Calculated properties

Formula & System & Theory & Remark & Result \\
\hline
H-covered Si(110) & reaction SiHCl3(g) + H* → SiHCl2* + HCl(g) (exchange with a surface group; the two bonds swap partners) at a surface Si atom, 1.25 nm² cell & transition-state theory on RPBE//r2SCAN+rVV10 & not checked against measurements & log10 of the rate of crossing the barrier in s⁻¹ (from the gas at 1 Torr, per free site, 400 °C) -20.4; log10 of the rate of crossing the barrier in s⁻¹ (from the gas at 1 Torr, per free site, 600 °C) -15.2; log10 of the rate of crossing the barrier in s⁻¹ (from the gas at 1 Torr, per free site, 800 °C) -11.9; log10 of the rate of crossing the barrier in s⁻¹ (from the gas at 1 Torr, per free site, 1000 °C) -9.6 \\
trimethylsilylated amorphous SiO2 (2.1 OSi(CH3)3 nm⁻², 2.1 OH nm⁻²) & etch step (*O)3Si(OH) + HF(g) → (*O)2SiF(OH) + *OH (HF breaking the Si-O back bond), four-coordinate Si site, Si-O = 1.60/1.61/1.62/1.65 Å in the initial state, 1.60 Å bond dissociates, 1.45 nm² periodic cell & transition-state theory on HSE06-D3(BJ)//r2SCAN+rVV10 with a CCSD(T) cluster correction & r2SCAN+rVV10 missed its lab check on barriers; one patch of a glass that a learned potential made; one site of one small amorphous model & log10 of the rate of crossing the barrier in s⁻¹ (from the gas at 1 Torr, per free site, 25 °C) -18.4; log10 of the rate of crossing the barrier in s⁻¹ (from the gas at 1 Torr, per free site, 250 °C) -9.6; log10 of the rate of crossing the barrier in s⁻¹ (from the gas at 1 Torr, per free site, 600 °C) -5.0; log10 of the rate constant of crossing the barrier in s⁻¹ (from the adsorbed state, 25 °C) -13.7; log10 of the rate constant of crossing the barrier in s⁻¹ (from the adsorbed state, 250 °C) -2.6; log10 of the rate constant of crossing the barrier in s⁻¹ (from the adsorbed state, 600 °C) 3.3 \\